First-principles data

* Nb2Hf2C3 (001) surface (#12): GGA-PBEsol E_surf 2.54 J/m²
* AlIn15Ir32B32 (20-1) surface (#12): r²SCAN E_surf 1.78 J/m²
* Zn2Y2Te (01-15) surface (#166): r²SCAN E_surf 0.85 J/m²
* TaCu3Te2Se2 (110) surface (#35): r2SCAN+rVV10 E_surf 0.56 J/m²